[HSE06 on r2SCAN geometries] a-InGaZnO4 obtained at a quenching rate of 3 K ps⁻¹, O atom (bonded to 1 In, 1 Ga and 1 Zn; to 1 In, 2 Ga and 1 Zn without the defect; 2.71 Å from the defect) at interstitial H (charge -1; as a hydroxyl; nearest metals Ga at 2.4 Å, Ga at 2.5 Å, Zn at 2.5 Å, Ga at 2.6 Å and In at 2.7 Å) (remark: such values missed their lab check; a learned potential made the glass; metals trap two of the electrons, and in HSE06 such forms are almost never as stable as charge +1; includes a lasting rearrangement of the glass): ¹⁷O QCC (C_Q) = 4.74 MHz